{"compound": "ordered In0.25Ga0.75P0.5As0.5", "space_group": "Cm", "method": "r2SCAN", "calculated Eg (direct) [eV]": 1.151}
{"compound": "Ag3Cu4", "space_group": "Cm", "method": "PBEsol", "remark": "without LO-TO splitting", "highest optical phonon frequency at Γ [1/cm]": 232}
{"compound": "NbSi4Ti(001)", "space_group": "C2/m", "system": "7.2 Å thick film", "method": "r2SCAN", "calculated energy gap [eV]": 0.00}
{"compound": "WMoPt4", "space_group": "P4/mmm", "system": "(110) surface, 3.9 Å film", "method": "HISS+SOC", "workfunction [eV]": 5.04}
{"compound": "InIrRhZn", "space_group": "P-43m", "method": "HSE06", "calculated energy gap [eV]": 0.00}
{"compound": "AlCu11", "space_group": "P-62m", "method": "r2SCAN", "mean atomic volume [Å^3/atom]": 11.7}
{"compound": "Br6Cs2MnSr", "space_group": "P-3m1", "system": "neutral manganese self-interstitial, relative to the pure elements, supercell of 30 atoms", "method": "PBEsol", "energy of formation [eV]": 2.82}
{"compound": "Ga4AlAsSb4", "space_group": "Imm2", "system": "neutral Al-on-Sb antisite (site 1 of 4), 30-atom cell", "method": "DD-RSH-CAM", "calculated highest occupied to lowest unoccupied eigenvalue gap [eV]": 0.000}